First-principles data

Formula  Space group  Theory  Result
AlGa2AsSe3  Cm  DFT (r2SCAN)  Debye-averaged speed of sound 2.68 km s⁻¹; maximum speed of sound in any direction 4.84 km s⁻¹; slowest speed of sound in any crystal direction 1.90 km s⁻¹; Zac (polycrystalline) 19.3 MRayl; Cahill–Watson–Pohl κL,min at T = 300 K 0.57 W/m-K
Hf2SiAs3  P-4m2  derived from Eliashberg theory (on r²SCAN's linear response, with PBEsol's spin-orbit correction)  depairing current density Jd of the defect-free crystal 1.43 MA/cm²